Computed values

1. intermetallic CePt2Sn2 [P4/nmm]: PBE density ρ 11.14 g/cc, E_hull (compound itself excluded from the hull) 32 meV atom⁻¹, energy of cohesion 5.14 eV/atom, total DOS at the Fermi energy 1.37 per eV per atom
2. c-Hf3N4: r2SCAN+rVV10 density ρ 13.15 g/cc, E_hull (compound itself excluded from the hull) 63 meV atom⁻¹, energy of cohesion 7.49 eV/atom [observed: density = 13.06 g/cm³ (cubic (c-Hf3N4))]
3. niobium lead sulfide (Nb2Pb15S3) [P-6m2]: r2SCAN+rVV10 density ρ 10.43 g/cc, E_hull (compound itself excluded from the hull) 17 meV atom⁻¹, energy of cohesion 3.79 eV/atom, total DOS at the Fermi energy 0.43 per eV per atom
4. sodium lithium magnesium hydride (NaLi2Mg2H7) [I4/mmm]: r²SCAN density ρ 1.25 g/cc, energy of cohesion 2.32 eV/atom
5. potassium vanadium fluoride (KV2F6) [P4/mmm]: r2SCAN+U density ρ 3.29 g/cc, E_hull (compound itself excluded from the hull) 5 meV atom⁻¹
6. half-Heusler BiPtSc: r2SCAN+D4 density ρ 11.03 g/cc, E_hull (compound itself excluded from the hull) -162 meV atom⁻¹, total DOS at the Fermi energy 0.01 per eV per atom
7. Na7Ni12O36Te6 [P2]: r2SCAN+U density ρ 4.71 g/cc, E_hull (compound itself excluded from the hull) 28 meV atom⁻¹, total DOS at the Fermi energy 0.13 per eV per atom
8. silver ruthenium tantalum oxide (Ag2RuTaO6) [R-3]: r²SCAN density ρ 8.48 g/cc, energy of cohesion 5.18 eV/atom, total DOS at the Fermi energy 0.066 per eV per atom
9. LiCa2C3H [P4/mbm]: PBE density ρ 2.36 g/cc, E_hull (compound itself excluded from the hull) -119 meV atom⁻¹, energy of cohesion 4.73 eV/atom
10. rubidium copper mercury fluoride (RbCuHgF6) [Imma]: r²SCAN density ρ 5.55 g/cc, E_hull (compound itself excluded from the hull) -14 meV atom⁻¹, energy of cohesion 3.17 eV/atom
11. Gd2Mn2I [P63/mmc]: r2SCAN+rVV10 density ρ 7.30 g/cc, energy of cohesion 3.86 eV/atom, total DOS at the Fermi energy 0.35 per eV per atom
12. manganese bismuth nitride (Mn3BiN) [P-4m2]: r²SCAN density ρ 8.22 g/cc, E_hull (compound itself excluded from the hull) 87 meV atom⁻¹, energy of cohesion 3.58 eV/atom, total DOS at the Fermi energy 0.14 per eV per atom
13. zinc beryllium sulfide (ZnBeS2) [P4_12_12]: PBE density ρ 3.21 g/cc, E_hull (compound itself excluded from the hull) 62 meV atom⁻¹, energy of cohesion 3.62 eV/atom
14. Ba2HgPb [Fm-3m]: r²SCAN density ρ 7.40 g/cc, E_hull (compound itself excluded from the hull) -45 meV atom⁻¹, energy of cohesion 2.58 eV/atom
15. europium palladium gold hydride (Eu2Pd5AuH) [Pmmm]: r²SCAN density ρ 11.61 g/cc, E_hull (compound itself excluded from the hull) 49 meV atom⁻¹, energy of cohesion 3.98 eV/atom, total DOS at the Fermi energy 1.14 per eV per atom
16. PbGeO4 [I41/a]: r²SCAN density ρ 8.42 g/cc, E_hull (compound itself excluded from the hull) 79 meV atom⁻¹, energy of cohesion 4.34 eV/atom